{"compound": "RhLaGe", "space_group": "P4/nmm", "method": "BLYP", "density of states within about 0.2 eV of the Fermi level [states/eV per atom]": 1.024}